| Compound | Space group | System | Theory | Change in cell volume [%] |
|---|---|---|---|---|
| Pb3Ti2SiO9 | P4/mmm | at 5 GPa | DFT (PBEsol) | -2.409 |
| SnReS4 | P3m1 | at 0.5 GPa | rev-vdW-DF2 | -1.387 |
| Pb2HfSnO6 | P4/mmm | at 10 GPa | DFT (PBE) | -5.434 |
| Ga2BAs3 | No. 156 | at 0.5 GPa | DFT (r2SCAN) | -0.580 |
| Ru2CoNiSi8 | No. 99 | at 12 GPa | DFT (PBE) | -6.266 |
| TiWAl | No. 187 | at 7.5 GPa | DFT (PBEsol) | -3.972 |
| Sr2HfSnO6 | No. 83 | at 8 GPa | DFT (PBEsol) | -4.486 |
| GaAlB2N4 | No. 156 | at 4 GPa | rev-vdW-DF2 | -24.60 |
| KLiTa2O6 | No. 155 | at 2 GPa | DFT (PBEsol) | -1.477 |
| ZrWSiN | No. 160 | at 10 GPa | DFT (LDA) | -4.195 |
| YH2F | No. 123 | at 1.5 GPa | DFT (PBEsol) | -3.181 |
| In2NiSn | No. 156 | at 8 GPa | DFT (PBE) | -12.00 |
| Zr2Sn2S7Se | P3m1 | at 2 GPa | r2SCAN+D3(BJ) | -5.273 |
| ZrWO5 | No. 107 | at 5 GPa | DFT (LDA) | -3.637 |
| Ti8Mo4CN3 | No. 164 | at 16 GPa | DFT (r2SCAN) | -6.654 |
| hcp Rh | - | at 1.5 GPa | DFT (r2SCAN) | -0.529 |
| Nb4P2O | No. 187 | at 2 GPa | DFT (PBEsol) | -0.972 |
| WMoO2S2 | No. 187 | at 6 GPa | PBE+D3(BJ) | -7.146 |
| hcp Ir | - | at 10 GPa | DFT (r2SCAN) | -2.477 |
| Zr2CS MAX phase | P63/mmc | at 5 GPa | DFT (PBEsol) | -2.583 |
| CuBiAsCl | No. 160 | at 3 GPa | PBE+D3(BJ) | -6.953 |
| Sn3C2Ge | No. 156 | at 6 GPa | r2SCAN+rVV10 | -8.402 |
| TiWN2 | No. 166 | at 16 GPa | DFT (PBEsol) | -4.154 |
| ZnIn2SnO6 | No. 187 | at 10 GPa | DFT (r2SCAN) | -5.312 |